Computed values

compound; space group; method; incompressibility [GPa]
ScInN2; P4/mmm; PET-MAD-S 1.6 (machine-learned potential); 196
Mg3CdZn2O6; Cm; MACE-MPA-0 (machine-learned potential); 149
CsRbPdBr3Cl3; C2; PET-OMAD-S+D3(BJ) (machine-learned potential); 19
Sc2AlGaO6; R3; SevenNet-0 (machine-learned potential); 178
ordered Sr₀.₂₅Ca₀.₇₅O; C2/m, No. 12; PBEsol; 108
ordered Ta₀.₅Nb₀.₅C; C2/m, No. 12; PET-OMat-S (machine-learned potential); 300
Ga₄PAs₂Sb; P4̄2m, No. 111; PBEsol; 67
Ag₅CuSn₂; Pmm2, No. 25; PET-OMat-S (machine-learned potential); 74
Cd₄MgHg₃S₄Se₄; P3m1, No. 156; PET-OMat-S (machine-learned potential); 48
Y₂NiPtSb₂; P4̄m2, No. 115; SevenNet-l3i5 (machine-learned potential); 96
Ga6As5N; P31m; PET-MAD-S 1.6 (machine-learned potential); 76
Ta2WPtSi2Ge2; Pm; PET-OMat-S (machine-learned potential); 156
Sn₂GeSiO₈; Imm2, No. 44; PBEsol; 208
In4SbAs2P; P-42m; PBE; 48
MgInPO₅; P2₁/c, No. 14; MACE-MPA-0 (machine-learned potential); 59
ordered Hf₀.₅Zr₀.₅N; P4/mmm, No. 123; PET-OMAD-S (machine-learned potential); 255
ordered AlAs₀.₂₅P₀.₇₅; P4̄3m, No. 215; revPBE+D3(BJ); 88
Na4Br3Cl; Pm-3m; PBEsol; 23
ordered PdGe₀.₅Si₀.₅; Pmn2₁, No. 31; MACE-MPA-0 (machine-learned potential); 124
TiTa₂Al₉; C2/m, No. 12; PET-OMAD-S (machine-learned potential); 115
ZrWO₅; Cc, No. 9; CHGNet 0.3.0+D3(BJ) (machine-learned potential); 84
Ti₂N₂O; Cc, No. 9; MACE-MPA-0 (machine-learned potential); 201
Pb₂Al₃GaO₈; P1, No. 1; SevenNet-l3i5 (machine-learned potential); 62
ordered Ga₀.₂Al₀.₈As; R3m, No. 160; PBE; 66